* SrCuIn5 in C2/c, No. 15: r²SCAN formation energy -0.31 eV/atom
* LuMnO3 in P63cm, No. 185: r²SCAN+U formation energy -3.04 eV/atom